Calculated properties

Crystal & System & Functional & Remark & ⁶⁷Zn NQCC (C_Q) [MHz] \\
\hline
amorphous InGaZnO$_4$ cooled from the melt at 270 K/ps & Zn atom (bonded to 5 O at 1.94 to 2.24 Å), quenched structure 3, no defects & r2SCAN with semicore states & such values missed their lab check; a learned potential made the glass & 25.3 \\